C$_{14}$H$_{4}$S$_{12}$ (P2$_{1}$), -0.8% [100] uniaxial strain by PBEsol+D3(BJ) -> calculated smallest direct gap 1.152 eV
Br$_{3}$OP (Aem2) by PET-OMat-S+D3(BJ) (machine-learned potential) -> lowest optical-branch frequency at the BZ center (negative for an imaginary mode) 14.90 cm^-1
BaHgSi (P6$_{3}$/mmc) by LDA -> elastic constant C$_{33}$ 76.42 GPa, elastic constant C$_{44}$ 35.92 GPa, isotropic Poisson ratio (VRH) 0.249, polycrystalline longitudinal sound velocity 3.833 km s⁻¹, v$_{t}$ (polycrystal) 2.216 km s⁻¹, θ$_{D}$^el 243.6 K
Br$_{6}$GaY (Fm$\bar{3}$m) by PBEsol -> cell volume per atom 37 Å³ per atom
Cl$_{6}$RhSr (R$\bar{3}$m) by PBEsol -> lowest optical-branch frequency at the BZ center (negative for an imaginary mode) -37.50 cm^-1
CdI2-type HfSe$_{2}$, +1.5% [0001] uniaxial strain by vdW-DF2 -> m$_{e}$* 0.56 m0
Fe$_{8}$MnPd$_{4}$Pt$_{3}$ (P4mm) by HSE06 -> magnetic moment 2.0 Bohr magnetons per atom
B$_{2}$Cu$_{2}$S$_{3}$Se (Pc), +3% [100] uniaxial strain by r2SCAN -> median energy of optical excitations 5.598 eV, energy relative to the unstrained structure 6.832 meV atom⁻¹, uniaxial stress σ (positive in tension) 5.060 GPa
BePb$_{4}$S$_{3}$Se$_{2}$ (I4/mmm) by MS-PBEl (remark: doubtful: it includes the strain energy of another functional's geometry) -> heat of formation -0.4 eV atom⁻¹
Be$_{4}$MgTe$_{5}$ (I$\bar{4}$m2) by r2SCAN -> cell volume per atom 25 Å³ per atom
ClHoS (Pmmn) by MACE-MPA-0+D3(BJ) (machine-learned potential) -> cell volume per atom 26 Å³ per atom
Ag$_{2}$As$_{2}$Cs$_{3}$K (Pm), same cell size and shape as Cs$_{3}$KAg$_{2}$P$_{2}$ by rMGGAC (remark: doubtful) -> m$_{e}$* 0.52 m0
Ga$_{4}$SeSi$_{2}$Te (I$\bar{4}$), pressure: 4 GPa by HSE06 -> calculated band gap E$_{g}$ 1.4 eV
Ca3In2Ge4 (C2/m) by HSE06 -> calculated band gap E$_{g}$ 0.0 eV
CsO$_{4}$OsRb (C2) by HSE06 -> heat of formation -1.3 eV atom⁻¹
AgMn$_{2}$S$_{4}$Sn (I$\bar{4}$2m) by r2SCAN -> density of states within about 0.2 eV of the Fermi energy 0.567 states/eV per atom, maximum spin magnetic moment on a single atom 4.075 Bohr magnetons